First-principles data

crystal	case	functional	effective coordination number of Zr	mean bond length of Zr [Å]	effective coordination number of O	mean bond length of O [Å]
antipolar orthorhombic (Pbca) ZrO2	clamped to the polar phase's (101) plane at +3% biaxial strain, in its own lowest orientation	r2SCAN+rVV10	6.8	2.160	3.4	2.159